DFT results

crystal  symmetry  functional  result
Si3CN4  Pm  r²SCAN  avg. distance from C to its 4 NNs 1.655 Å; avg. distance from Si to its 4 NNs 1.839 Å
C$_{2}$Si$_{3}$  Cm  r²SCAN  avg. distance from C to its 4 NNs 1.752 Å